low-density amorphous structure of InGaZnO4 at 4.75 grams per cubic centimetre, Zn atom (neighbours O at 1.90, 1.99, 2.01 and 2.02 Å; nearest metal In at 2.97 Å; 4.32 Å from the defect) at an O vacancy (charge +1; the missing O was bonded to 1 In and 2 Zn; nearest metals In at 1.9 Å, Zn at 2.4 Å, Zn at 2.7 Å, Ga at 3.2 Å and Ga at 3.4 Å) / r2SCAN (remark: a learned potential made the glass; this form is never the stable one in HSE06) / integrated s spin density within the atom's PAW sphere 0.005 electrons / np↑ − np↓ within the atomic PAW sphere 0.002 electrons / l = 2 spin population in the atom's PAW augmentation sphere 0.001 electrons